First-principles data

r2SCAN+rVV10 run on a-Se0.72As0.15Ge0.13 (remark: a learned potential made the glass; this method failed its lab check; its conductivities tend to be low) finished: Allen–Feldman thermal conductivity κ_AF at T = 100 K = 0.122 W/(m·K), Allen–Feldman thermal conductivity κ_AF at T = 150 K = 0.129 W/(m·K), Allen–Feldman thermal conductivity κ_AF at T = 200 K = 0.132 W/(m·K), Allen–Feldman thermal conductivity κ_AF at T = 250 K = 0.134 W/(m·K), Allen–Feldman thermal conductivity κ_AF at T = 400 K = 0.136 W/(m·K), Allen–Feldman thermal conductivity κ_AF at T = 500 K = 0.137 W/(m·K)
r2SCAN+rVV10 run on a-Al0.56Hf0.44O1.72 (remark: a learned potential made the glass; this method failed its lab check; its conductivities tend to be low) finished: Allen–Feldman thermal conductivity κ_AF at T = 100 K = 0.385 W/(m·K), Allen–Feldman thermal conductivity κ_AF at T = 150 K = 0.582 W/(m·K), Allen–Feldman thermal conductivity κ_AF at T = 200 K = 0.740 W/(m·K), Allen–Feldman thermal conductivity κ_AF at T = 250 K = 0.860 W/(m·K), Allen–Feldman thermal conductivity κ_AF at T = 400 K = 1.06 W/(m·K), Allen–Feldman thermal conductivity κ_AF at T = 500 K = 1.13 W/(m·K)
r2SCAN+rVV10 run on a-Ta0.55Nb0.45O2.5 (remark: a learned potential made the glass; the cells have voids; this method failed its lab check; its conductivities tend to be low) finished: Allen–Feldman thermal conductivity κ_AF at T = 600 K = 0.759 W/(m·K)
r2SCAN+rVV10 run on amorphous Ge20Ag11Se47S22 (remark: a learned potential made the glass; this method failed its lab check; its conductivities tend to be low) finished: Allen–Feldman thermal conductivity κ_AF at T = 600 K = 0.162 W/(m·K)
r2SCAN+rVV10 run on amorphous silicon magnesium oxynitride (Mg/(Si+Mg) = 0.31, N/(N+O) = 0.25) (remark: a learned potential made the glass; this method failed its lab check; its conductivities tend to be low) finished: Allen–Feldman thermal conductivity κ_AF at T = 100 K = 0.500 W/(m·K), Allen–Feldman thermal conductivity κ_AF at T = 150 K = 0.743 W/(m·K), Allen–Feldman thermal conductivity κ_AF at T = 200 K = 0.915 W/(m·K), Allen–Feldman thermal conductivity κ_AF at T = 250 K = 1.04 W/(m·K), Allen–Feldman thermal conductivity κ_AF at T = 400 K = 1.25 W/(m·K), Allen–Feldman thermal conductivity κ_AF at T = 500 K = 1.32 W/(m·K)
r2SCAN+rVV10 run on amorphous hafnium zirconium oxide (Zr/(Hf+Zr) = 0.18) (remark: a learned potential made the glass; this method failed its lab check; its conductivities tend to be low) finished: Allen–Feldman thermal conductivity κ_AF at T = 100 K = 0.431 W/(m·K), Allen–Feldman thermal conductivity κ_AF at T = 150 K = 0.600 W/(m·K), Allen–Feldman thermal conductivity κ_AF at T = 200 K = 0.729 W/(m·K), Allen–Feldman thermal conductivity κ_AF at T = 250 K = 0.823 W/(m·K), Allen–Feldman thermal conductivity κ_AF at T = 400 K = 0.975 W/(m·K), Allen–Feldman thermal conductivity κ_AF at T = 500 K = 1.02 W/(m·K)
r2SCAN+rVV10 run on a-Ge0.4S0.21Te0.21Se0.18 (remark: a learned potential made the glass; this method failed its lab check; its conductivities tend to be low) finished: Allen–Feldman thermal conductivity κ_AF at T = 100 K = 0.153 W/(m·K), Allen–Feldman thermal conductivity κ_AF at T = 150 K = 0.164 W/(m·K), Allen–Feldman thermal conductivity κ_AF at T = 200 K = 0.169 W/(m·K), Allen–Feldman thermal conductivity κ_AF at T = 250 K = 0.171 W/(m·K), Allen–Feldman thermal conductivity κ_AF at T = 400 K = 0.174 W/(m·K), Allen–Feldman thermal conductivity κ_AF at T = 500 K = 0.174 W/(m·K)
r2SCAN+rVV10 run on amorphous B78N22 at 2.094 g/cm³ (remark: a learned potential made the glass; the alloy has partly unmixed; this method failed its lab check; its conductivities tend to be low) finished: Allen–Feldman thermal conductivity κ_AF at T = 100 K = 0.404 W/(m·K), Allen–Feldman thermal conductivity κ_AF at T = 150 K = 0.698 W/(m·K), Allen–Feldman thermal conductivity κ_AF at T = 200 K = 0.969 W/(m·K), Allen–Feldman thermal conductivity κ_AF at T = 250 K = 1.20 W/(m·K), Allen–Feldman thermal conductivity κ_AF at T = 400 K = 1.64 W/(m·K), Allen–Feldman thermal conductivity κ_AF at T = 500 K = 1.80 W/(m·K)
r2SCAN+rVV10 run on amorphous Ta59La41 oxide (remark: a learned potential made the glass; this method failed its lab check; its conductivities tend to be low) finished: Allen–Feldman thermal conductivity κ_AF at T = 600 K = 0.787 W/(m·K)
r2SCAN+rVV10 run on a-Si0.54B0.23Ca0.18Al0.05O1.68 (remark: a learned potential made the glass; this method failed its lab check; its conductivities tend to be low) finished: Allen–Feldman thermal conductivity κ_AF at T = 600 K = 0.916 W/(m·K)
r2SCAN+rVV10 run on amorphous Ge86Ti14 oxide (remark: a learned potential made the glass; this method failed its lab check; its conductivities tend to be low) finished: Allen–Feldman thermal conductivity κ_AF at T = 100 K = 0.365 W/(m·K), Allen–Feldman thermal conductivity κ_AF at T = 150 K = 0.462 W/(m·K), Allen–Feldman thermal conductivity κ_AF at T = 200 K = 0.522 W/(m·K), Allen–Feldman thermal conductivity κ_AF at T = 250 K = 0.563 W/(m·K), Allen–Feldman thermal conductivity κ_AF at T = 400 K = 0.634 W/(m·K), Allen–Feldman thermal conductivity κ_AF at T = 500 K = 0.659 W/(m·K)
r2SCAN+rVV10 run on a-Se0.37Si0.31As0.19Te0.13 (remark: a learned potential made the glass; this method failed its lab check; its conductivities tend to be low) finished: Allen–Feldman thermal conductivity κ_AF at T = 100 K = 0.125 W/(m·K), Allen–Feldman thermal conductivity κ_AF at T = 150 K = 0.136 W/(m·K), Allen–Feldman thermal conductivity κ_AF at T = 200 K = 0.143 W/(m·K), Allen–Feldman thermal conductivity κ_AF at T = 250 K = 0.146 W/(m·K), Allen–Feldman thermal conductivity κ_AF at T = 400 K = 0.151 W/(m·K), Allen–Feldman thermal conductivity κ_AF at T = 500 K = 0.153 W/(m·K)
r2SCAN+rVV10 run on amorphous aluminum calcium silicon oxynitride (Ca/(Al+Ca+Si) = 0.2, Si/(Al+Ca+Si) = 0.14, N/(N+O) = 0.17) (remark: a learned potential made the glass; this method failed its lab check; its conductivities tend to be low) finished: Allen–Feldman thermal conductivity κ_AF at T = 600 K = 1.40 W/(m·K)
r2SCAN+rVV10 run on amorphous silicon-hydrogen (71 at.% Si and 29 at.% H, density 2.056 g/cm³) (remark: a learned potential made the glass; this method failed its lab check; its conductivities tend to be low) finished: Allen–Feldman thermal conductivity κ_AF at T = 600 K = 0.598 W/(m·K)
r2SCAN+rVV10 run on a-Ta0.64Y0.31Ti0.05O2.17 (remark: a learned potential made the glass; this method failed its lab check; its conductivities tend to be low) finished: Allen–Feldman thermal conductivity κ_AF at T = 600 K = 0.844 W/(m·K)
r2SCAN+rVV10 run on a-Ge0.38As0.31Te0.31 (remark: a learned potential made the glass; this method failed its lab check; its conductivities tend to be low) finished: Allen–Feldman thermal conductivity κ_AF at T = 600 K = 0.173 W/(m·K)
r2SCAN+rVV10 run on a-Zn0.69In0.31Ox (remark: a learned potential made the glass; this method failed its lab check; its conductivities tend to be low) finished: Allen–Feldman thermal conductivity κ_AF at T = 100 K = 0.478 W/(m·K), Allen–Feldman thermal conductivity κ_AF at T = 150 K = 0.613 W/(m·K), Allen–Feldman thermal conductivity κ_AF at T = 200 K = 0.703 W/(m·K), Allen–Feldman thermal conductivity κ_AF at T = 250 K = 0.763 W/(m·K), Allen–Feldman thermal conductivity κ_AF at T = 400 K = 0.853 W/(m·K), Allen–Feldman thermal conductivity κ_AF at T = 500 K = 0.879 W/(m·K)
r2SCAN+rVV10 run on a-Si-N (17 at.% N, balance Si, density 2.543 g/cm³) (remark: a learned potential made the glass; this method failed its lab check; its conductivities tend to be low) finished: Allen–Feldman thermal conductivity κ_AF at T = 100 K = 0.439 W/(m·K), Allen–Feldman thermal conductivity κ_AF at T = 150 K = 0.598 W/(m·K), Allen–Feldman thermal conductivity κ_AF at T = 200 K = 0.692 W/(m·K), Allen–Feldman thermal conductivity κ_AF at T = 250 K = 0.750 W/(m·K), Allen–Feldman thermal conductivity κ_AF at T = 400 K = 0.828 W/(m·K), Allen–Feldman thermal conductivity κ_AF at T = 500 K = 0.849 W/(m·K)
r2SCAN+rVV10 run on a-S0.56Si0.24Ag0.2 (remark: a learned potential made the glass; this method failed its lab check; its conductivities tend to be low) finished: Allen–Feldman thermal conductivity κ_AF at T = 600 K = 0.285 W/(m·K)
r2SCAN+rVV10 run on a-Hf0.93Al0.07O1.96 (remark: a learned potential made the glass; this method failed its lab check; its conductivities tend to be low) finished: Allen–Feldman thermal conductivity κ_AF at T = 100 K = 0.421 W/(m·K), Allen–Feldman thermal conductivity κ_AF at T = 150 K = 0.584 W/(m·K), Allen–Feldman thermal conductivity κ_AF at T = 200 K = 0.712 W/(m·K), Allen–Feldman thermal conductivity κ_AF at T = 250 K = 0.806 W/(m·K), Allen–Feldman thermal conductivity κ_AF at T = 400 K = 0.961 W/(m·K), Allen–Feldman thermal conductivity κ_AF at T = 500 K = 1.01 W/(m·K)
r2SCAN+rVV10 run on a-Te0.5Sb0.27Ge0.17Se0.06 (remark: a learned potential made the glass; this method failed its lab check; its conductivities tend to be low) finished: Allen–Feldman thermal conductivity κ_AF at T = 100 K = 0.137 W/(m·K), Allen–Feldman thermal conductivity κ_AF at T = 150 K = 0.142 W/(m·K), Allen–Feldman thermal conductivity κ_AF at T = 200 K = 0.144 W/(m·K), Allen–Feldman thermal conductivity κ_AF at T = 250 K = 0.145 W/(m·K), Allen–Feldman thermal conductivity κ_AF at T = 400 K = 0.146 W/(m·K), Allen–Feldman thermal conductivity κ_AF at T = 500 K = 0.147 W/(m·K)
r2SCAN+rVV10 run on a-Hf0.6La0.27Si0.13O1.86 (remark: a learned potential made the glass; this method failed its lab check; its conductivities tend to be low) finished: Allen–Feldman thermal conductivity κ_AF at T = 100 K = 0.386 W/(m·K), Allen–Feldman thermal conductivity κ_AF at T = 150 K = 0.516 W/(m·K), Allen–Feldman thermal conductivity κ_AF at T = 200 K = 0.611 W/(m·K), Allen–Feldman thermal conductivity κ_AF at T = 250 K = 0.679 W/(m·K), Allen–Feldman thermal conductivity κ_AF at T = 400 K = 0.787 W/(m·K), Allen–Feldman thermal conductivity κ_AF at T = 500 K = 0.819 W/(m·K)
r2SCAN+rVV10 run on a-In0.52Sn0.28Zn0.2Ox (remark: a learned potential made the glass; this method failed its lab check; its conductivities tend to be low) finished: Allen–Feldman thermal conductivity κ_AF at T = 100 K = 0.444 W/(m·K), Allen–Feldman thermal conductivity κ_AF at T = 150 K = 0.580 W/(m·K), Allen–Feldman thermal conductivity κ_AF at T = 200 K = 0.674 W/(m·K), Allen–Feldman thermal conductivity κ_AF at T = 250 K = 0.738 W/(m·K), Allen–Feldman thermal conductivity κ_AF at T = 400 K = 0.836 W/(m·K), Allen–Feldman thermal conductivity κ_AF at T = 500 K = 0.865 W/(m·K)
r2SCAN+rVV10 run on a-Zn0.73Al0.27O1.13 (remark: a learned potential made the glass; this method failed its lab check; its conductivities tend to be low) finished: Allen–Feldman thermal conductivity κ_AF at T = 100 K = 0.435 W/(m·K), Allen–Feldman thermal conductivity κ_AF at T = 150 K = 0.562 W/(m·K), Allen–Feldman thermal conductivity κ_AF at T = 200 K = 0.649 W/(m·K), Allen–Feldman thermal conductivity κ_AF at T = 250 K = 0.709 W/(m·K), Allen–Feldman thermal conductivity κ_AF at T = 400 K = 0.804 W/(m·K), Allen–Feldman thermal conductivity κ_AF at T = 500 K = 0.834 W/(m·K)